Calculated properties

When the reaction Mg(C5H5)2(g) → MgC5H5* + C5H5* (dissociative adsorption; MgC5H5 goes to the Ga atom and C5H5 to the N atom) at two top atoms that face each other across a trough (bare Ga and bare N) on bare GaN(11-20) surface (surface cell area 1.14 nm²) is calculated with r²SCAN+rVV10 (remark: one fragment hasn't reached its own site), the Mg-Ga distance in the product between the atoms that were meant to bond is 2.99 Å and the C–N distance for the bond formed in the reaction, in the product is 1.51 Å.